{"formula": "tetragonal Cu1 Ga1 O3 S1 Sr2", "sg": "P4/nmm", "xc": "GGA-PBEsol", "electron effective mass [electron masses]": 0.26}
{"formula": "orthorhombic hafnium diselenide", "sg": "Pca2_1", "xc": "HSE06", "electron effective mass [electron masses]": 0.85}